{"compound": "RbKAu2SeS", "space_group": "Amm2", "method": "r²SCAN+D3(BJ)-ATM", "remark": "doubtful: it includes the strain energy of another functional's geometry", "excess enthalpy over a mechanical mixture of Amm2 RbKAu₂S₂ and Amm2 RbKAu₂Se₂ [meV atom⁻¹]": 5.738}